Computed values

DFT-HSE06 gives a neutral Au_Cu center (site 1 of 7) in RhAuCu14 (space group Amm2, no. 38) (48-atom host supercell, chemical potentials taken from the elemental phases) (remark: doubtful: it includes the strain energy of another functional's geometry) a formation energy of 0.1 eV.
r2SCAN+SOC gives a neutral V_Al center (4-fold site) in Sr2Pt4CuAl3 (space group P-4m2, no. 115) (30-atom host supercell, chemical potentials taken from the elemental phases) a formation energy of 2.0 eV.
DFT-HSE06 gives a neutral Ru vacancy (6-fold site) in Ta6Ru7 (space group R-3m) (52-atom cell, Ta-rich) (remark: doubtful: it includes the strain energy of another functional's geometry) a formation energy of 1.5 eV.
PET-OMAD-S (machine-learned potential) predicts that a neutral V_Ga center (5-fold site) in Ca2Rh4InGa3 (space group P-4m2, no. 115) (30-atom host supercell, chemical potentials taken from the elemental phases) has a formation energy of 2.5 eV.
DFT-r2SCAN gives a neutral Sn_Si center (next to 2 C and 2 Ge) in SnSi7C2Ge6 (space group Imm2, no. 44) (32-atom host supercell, chemical potentials taken from the elemental phases) a formation energy of -0.7 eV.
DFT (LDA) predicts that a neutral Se vacancy (next to 1 Hg and 3 Zn) in CdHgZn2Se4 (space group P1) (32-atom cell, from the pure elements) (remark: doubtful: it includes the strain energy of another functional's geometry) has a formation energy of 2.4 eV.
SOGGA11 predicts that a neutral H_i center in BaPd2Al5 (space group Immm, no. 71) (32-atom host supercell, chemical potentials taken from the elemental phases) (remark: doubtful: it includes the strain energy of another functional's geometry) has a formation energy of -0.2 eV.
DFT-r2SCAN predicts that a neutral Ge-on-Sn antisite in SnGe3 (space group R-3m) (32-atom cell, Ge-rich) has a formation energy of 0.2 eV.
r2SCAN+rVV10 predicts that a neutral V-on-Mn antisite in VCrMnGe (space group F-43m) (32-atom cell, from the pure elements) (remark: doubtful: it includes the strain energy of another functional's geometry) has a formation energy of -0.2 eV.
r2SCAN+SOC predicts that a neutral Ru_Ge center in Ru4Zn2GaGe (space group P4/mmm, no. 123) (32-atom host supercell, chemical potentials taken from the elemental phases) (remark: doubtful: it includes the strain energy of another functional's geometry) has a formation energy of 1.8 eV.
vdW-DF-cx gives a neutral V_Pt center in IrPt2S6 (space group C2/m, no. 12) (27-atom host supercell, chemical potentials taken from the elemental phases) (remark: doubtful: it includes the strain energy of another functional's geometry) a formation energy of 3.0 eV.
DFT-r2SCAN gives a neutral V_Zn center (site 2 of 3) in SrMg2Zn9 (space group C2/m, no. 12) (36-atom host supercell, chemical potentials taken from the elemental phases) a formation energy of 0.4 eV.
DFT-HSE06 predicts that a neutral Al-on-Sn antisite (4-fold site) in BaAl2Sn2 (space group P4/nmm) (30-atom cell, from the pure elements) (remark: doubtful: it includes the strain energy of another functional's geometry) has a formation energy of 0.4 eV.
DFT-PBEsol gives a neutral Al_Sc center in ScMn2Al5 (space group I4/mmm, no. 139) (32-atom host supercell, chemical potentials taken from the elemental phases) a formation energy of 2.5 eV.
DFT-r2SCAN gives a neutral Vac_Zr center in ordered Hf0.5Zr0.5V2 (space group F-43m, no. 216) (24-atom host supercell, chemical potentials taken from the elemental phases) a formation energy of 3.3 eV.
r2SCAN+SOC gives a neutral Li_Cd center in Rb2LiCdF6 (space group Fm-3m, no. 225) (40-atom host supercell, chemical potentials taken from the elemental phases) (remark: doubtful: it includes the strain energy of another functional's geometry) a formation energy of 2.4 eV.
SCAN gives a neutral Ge interstitial in Si6CGe5 (space group C222) (24-atom cell, from the pure elements) (remark: doubtful: it includes the strain energy of another functional's geometry) a formation energy of 3.3 eV.
rSCAN gives a neutral O_i center in ordered Ga0.4Al0.6N (space group C2/m, no. 12) (40-atom host supercell, chemical potentials taken from the elemental phases) (remark: doubtful: it includes the strain energy of another functional's geometry) a formation energy of 1.6 eV.
PET-OMat-S+D3(BJ) (machine-learned potential) predicts that a neutral V_N center (site 7 of 8) in InGa2Al5N8 (space group P3m1, no. 156) (64-atom host supercell, chemical potentials taken from the elemental phases) has a formation energy of 3.9 eV.
DFT-HSE06 predicts that a neutral V_Ir center in Ca2IrCuN (space group P4/mmm, no. 123) (30-atom host supercell, chemical potentials taken from the elemental phases) (remark: doubtful: it includes the strain energy of another functional's geometry) has a formation energy of 2.5 eV.
mBEEF gives a neutral V_Sc center in ScAs (space group P63/mmc, no. 194) (in the scandium-rich limit, using a cell of 32 atoms) (remark: doubtful: it includes the strain energy of another functional's geometry) a formation energy of 5.6 eV.
DFT-PBEsol predicts that a neutral Pt_Sn center in LuPtSn (space group P31m, no. 157) (27-atom host supercell, chemical potentials taken from the elemental phases) has a formation energy of 0.3 eV.
DFT-PBEsol predicts that a neutral Cu_i center in BaCuSnSb (space group P21/m, no. 11) (32-atom host supercell, chemical potentials taken from the elemental phases) has a formation energy of 0.9 eV.
DFT-HSE06 predicts that a neutral V_W center in TaW2Mo3 (space group P4/mmm, no. 123) (24-atom host supercell, chemical potentials taken from the elemental phases) (remark: doubtful: it includes the strain energy of another functional's geometry) has a formation energy of 4.9 eV.